Simulation summary

With transition-state theory on optB88-vdW//r2SCAN+rVV10, we obtain for (1-ethyl-1,4-cyclohexadiene)(ethylbenzene)ruthenium adsorbed on a full inhibitor layer of butanal (bound by butanal → C4H7O* + ½ H2; 5.6 per nm²), less one molecule per cell, on clean TiN (100) facet (1.78 nm² supercell) (remark: not checked against measurements; with estimated vibrations) a molecular desorption activation energy from the local Arrhenius slope at 250 °C of 0.81 eV, a log10 of the molecular desorption rate constant in s⁻¹ at 150 °C of 9.4, a log10 of the molecular desorption rate constant in s⁻¹ at 250 °C of 11.3 and a log10 of the molecular desorption rate constant in s⁻¹ at 350 °C of 12.5.
Calculations on methanesulfonic acid adsorbed on bare Mo(110) (1.12 nm² cell) with transition-state theory on rev-vdW-DF2//r2SCAN+rVV10 (remark: this method missed its lab check on desorption; a lower, reacted state exists) yield a molecular desorption activation energy from the local Arrhenius slope at 250 °C of 0.97 eV, a log10 of the molecular desorption rate constant in s⁻¹ at 150 °C of 5.7, a log10 of the molecular desorption rate constant in s⁻¹ at 250 °C of 7.9, a log10 of the molecular desorption rate constant in s⁻¹ at 350 °C of 9.4 and a log10 of the molecular desorption rate constant in s⁻¹ at 450 °C of 10.5.
Calculations on (1-ethyl-1,4-cyclohexadiene)(ethylbenzene)ruthenium adsorbed on a full inhibitor layer of trimethoxy(propyl)silane (bound by Si(nPr)(OMe)3 + H* → SiC5H13O2* + CH4O; 2.8 per nm²), less one molecule per cell, on amorphous SiO<sub>2</sub> with 4.1 OH/nm² (1.45 nm² supercell) with transition-state theory on r2SCAN+rVV10 (remark: not checked against measurements; one patch of a glass that a learned potential made; the slab has a lower form; with estimated vibrations) yield a molecular desorption activation energy from the local Arrhenius slope at 250 °C of 0.91 eV, a log10(A<sub>des</sub> / s⁻¹) for molecular desorption at 250 °C of 19.1, a log10 of the molecular desorption rate constant in s⁻¹ at 150 °C of 8.2, a log10 of the molecular desorption rate constant in s⁻¹ at 250 °C of 10.3 and a log10 of the molecular desorption rate constant in s⁻¹ at 350 °C of 11.7.
With transition-state theory on r2SCAN+rVV10, we obtain for isopropoxodimethylaluminium adsorbed on a full inhibitor layer of butanethiol (bound by BuSH → C4H9S* + ½ H2; 6.1 per nm²), less one molecule per cell, on bare Cu(111) (1.48 nm² cell) (remark: not checked against measurements; the inhibitors move aside, over an unknown barrier; with estimated vibrations) a molecular desorption activation energy from the local Arrhenius slope at 250 °C of 0.90 eV, a log10(A<sub>des</sub> / s⁻¹) for molecular desorption at 250 °C of 18.8, a log10 of the molecular desorption rate constant in s⁻¹ at 150 °C of 8.1, a log10 of the molecular desorption rate constant in s⁻¹ at 250 °C of 10.2 and a log10 of the molecular desorption rate constant in s⁻¹ at 350 °C of 11.5.
Calculations on bis(cyclopentadienyl)dimethylhafnium adsorbed on a full inhibitor layer of aniline (bound by aniline → C6H6N* + ½ H2; 2.0 per nm²), less one molecule per cell, on bare W(110) slab (1.48 nm² supercell) with transition-state theory on r2SCAN+rVV10 (remark: not checked against measurements; with estimated vibrations) yield a molecular desorption activation energy from the local Arrhenius slope at 250 °C of 2.01 eV, a log10(A<sub>des</sub> / s⁻¹) for molecular desorption at 250 °C of 20.3, a log10 of the molecular desorption rate constant in s⁻¹ at 150 °C of -3.6, a log10 of the molecular desorption rate constant in s⁻¹ at 250 °C of 1.0 and a log10 of the molecular desorption rate constant in s⁻¹ at 350 °C of 4.1.
Calculations on HfCl4 adsorbed on a full inhibitor layer of (dimethylamino)trimethylsilane (bound by SiMe3(NMe2) → SiC5H14N* + ½ H2; 1.8 per nm²) on bare Pt(111) (1.67 nm² cell) with transition-state theory on optB88-vdW//r2SCAN+rVV10 (remark: not checked against measurements; it binds more strongly between the inhibitors; rates may be too high at low temperature; with estimated vibrations) yield a molecular desorption activation energy from the local Arrhenius slope at 250 °C of 0.48 eV, a log10 of the molecular desorption rate constant in s⁻¹ at 150 °C of 10.7, a log10 of the molecular desorption rate constant in s⁻¹ at 250 °C of 11.8 and a log10 of the molecular desorption rate constant in s⁻¹ at 350 °C of 12.5.
With transition-state theory on r2SCAN+rVV10, we obtain for (cyclopentadienyl)tris(dimethylamido)hafnium adsorbed on a full inhibitor layer of hexafluoroacetylacetone (enol) (bound by Hhfac + OH* → C5HO2F6* + H2O; 2.5 per nm²), less one molecule per cell, on amorphous HfO2 with 6.7 OH per nm² (1.19 nm² cell) (remark: not checked against measurements; one patch of a glass that a learned potential made; the reference layer relaxed to a lower form; with estimated vibrations) a molecular desorption activation energy from the local Arrhenius slope at 250 °C of 0.91 eV, a log10(A<sub>des</sub> / s⁻¹) for molecular desorption at 250 °C of 19.1, a log10 of the molecular desorption rate constant in s⁻¹ at 150 °C of 8.3, a log10 of the molecular desorption rate constant in s⁻¹ at 250 °C of 10.4 and a log10 of the molecular desorption rate constant in s⁻¹ at 350 °C of 11.8.
Calculations on pyridine adsorbed on amorphous Si3N4 with 4.3 NH2 and 4.3 NH per nm² (1.16 nm² cell) with transition-state theory on rev-vdW-DF2//r2SCAN+rVV10 (remark: not checked against measurements; one patch of a glass that a learned potential made; the slab has a lower form) yield a molecular desorption activation energy from the local Arrhenius slope at 250 °C of 0.51 eV, a log10 of the molecular desorption rate constant in s⁻¹ at 150 °C of 10.9, a log10 of the molecular desorption rate constant in s⁻¹ at 250 °C of 12.1 and a log10 of the molecular desorption rate constant in s⁻¹ at 350 °C of 12.9.
Calculations on tetrakis(dimethylamido)hafnium adsorbed on a full inhibitor layer of butylamine (bound by BuNH2 → C4H10N* + ½ H2; 2.5 per nm²), less one molecule per cell, on bare Ru(0001) slab (1.57 nm² supercell) with transition-state theory on r2SCAN+rVV10 (remark: not checked against measurements; with estimated vibrations) yield a molecular desorption activation energy from the local Arrhenius slope at 250 °C of 1.98 eV, a log10(A<sub>des</sub> / s⁻¹) for molecular desorption at 250 °C of 23.6, a log10 of the molecular desorption rate constant in s⁻¹ at 150 °C of -0.1, a log10 of the molecular desorption rate constant in s⁻¹ at 250 °C of 4.5 and a log10 of the molecular desorption rate constant in s⁻¹ at 350 °C of 7.5.
With transition-state theory on r2SCAN+rVV10, we obtain for WCl5 adsorbed on a full inhibitor layer of acetic acid (bound by AcOH + OH* → C2H3O2* + H2O; 5.4 per nm²), less one molecule per cell, on amorphous Al2O3 with 7.2 OH per nm² (1.11 nm² cell) (remark: not checked against measurements; one patch of a glass that a learned potential made; the reference layer relaxed to a lower form; the slab has a lower form; with estimated vibrations) a molecular desorption activation energy from the local Arrhenius slope at 400 °C of 1.46 eV, a log10(A<sub>des</sub> / s⁻¹) for molecular desorption at 400 °C of 18.1, a log10 of the molecular desorption rate constant in s⁻¹ at 250 °C of 4.0, a log10 of the molecular desorption rate constant in s⁻¹ at 400 °C of 7.2 and a log10 of the molecular desorption rate constant in s⁻¹ at 550 °C of 9.1.
Calculations on HfI4 adsorbed on amorphous MoO<sub>3</sub> with 4.1 OH/nm² (model of the native oxide on Mo) (1.46 nm² supercell) with transition-state theory on r2SCAN+rVV10 (remark: not checked against measurements; includes a rearrangement of the surface; one patch of a glass that a learned potential made) yield a molecular desorption activation energy from the local Arrhenius slope at 250 °C of 1.47 eV, a log10(A<sub>des</sub> / s⁻¹) for molecular desorption at 250 °C of 18.2, a log10 of the molecular desorption rate constant in s⁻¹ at 150 °C of 0.6, a log10 of the molecular desorption rate constant in s⁻¹ at 250 °C of 4.0, a log10 of the molecular desorption rate constant in s⁻¹ at 350 °C of 6.2 and a log10 of the molecular desorption rate constant in s⁻¹ at 450 °C of 7.9.